Task: estimate the r²SCAN result for orthorhombic CaMgMn₂O₄ (Pmn2₁).
Answer: wavenumber of the lowest optical phonon at the Γ point 97 cm^-1

Task: estimate the r²SCAN+rVV10 result for monoclinic ClInS₄Sb₂ (C2/m).
Answer: wavenumber of the lowest optical phonon at the Γ point 39 cm^-1, maximum phonon frequency ω_max at Γ (with NAC) 307 cm^-1 and average frequency ω_avg of the polar lattice vibrations 74 cm^-1

Q: What does r²SCAN give for monoclinic AsC₂Hf₂PTa₂ (Pm)?
A: The wavenumber of the lowest optical phonon at the Γ point is 89 cm^-1 and the frequency of the highest optical mode at q = 0 neglecting LO–TO splitting is 610 cm^-1.

Q: What does r²SCAN+U give for triclinic Cr₂O₇Ti₂ (P1̄)?
A: The wavenumber of the lowest optical phonon at the Γ point is 153 cm^-1.

Q: What does r²SCAN give for orthorhombic GeO₆TiW (Cmmm)?
A: The wavenumber of the lowest optical phonon at the Γ point is 113 cm^-1.

Q: What does r²SCAN+U give for trigonal CrLiO₆Te₂ (P3)?
A: The wavenumber of the lowest optical phonon at the Γ point is 78 cm^-1.

Q: What does r²SCAN+rVV10 give for monoclinic AlCuGeN₄Si (Pc)?
A: The wavenumber of the lowest optical phonon at the Γ point is 106 cm^-1 and the maximum phonon frequency ω_max at Γ (with NAC) is 969 cm^-1.

Task: estimate the r²SCAN result for orthorhombic AlGd₂O₇Sb (Imma).
Answer: wavenumber of the lowest optical phonon at the Γ point -46 cm^-1

Q: What does r²SCAN+rVV10 give for rhombohedral Li₂MgSn₂Te₄ (R3̄m)?
A: The wavenumber of the lowest optical phonon at the Γ point is 38 cm^-1, the maximum phonon frequency ω_max at Γ (with NAC) is 336 cm^-1 and the average frequency ω_avg of the polar lattice vibrations is 58 cm^-1.